Computed values

formula	system	theory	remark	result
Al substituting for Ga near the a-Al₂O₃/a-InGaZnO₄ interface	depth in a-InGaZnO₄ = 2.2 Å, relative to interface 1	HISS	one site in one model; a metastable level in HSE06; includes a wider rearrangement of the stack; involves a charge at which the stack's own anions bond to each other; the same calculation in HSE06 missed its lab check	(+2/+1) charge transition level above the VBM of amorphous InGaZnO₄ 2.42 eV
oxygen interstitial near the heterointerface of an amorphous SiO₂ film on amorphous InGaZnO₄	within amorphous InGaZnO₄ at 5.7 Å from interface 1, bonding changes from 1 In + 1 O + 1 Zn at charge +2 to 2 Ga + 1 In + 1 Zn at charge -2	TASK	one site in one model; a metastable level in HSE06; the glass itself may hold the carrier; the defect moves or rebonds away from this site; its depth differs with its charge; the same calculation in HSE06 missed its lab check	(+1/0) charge transition level above the VBM of amorphous InGaZnO₄ 0.24 eV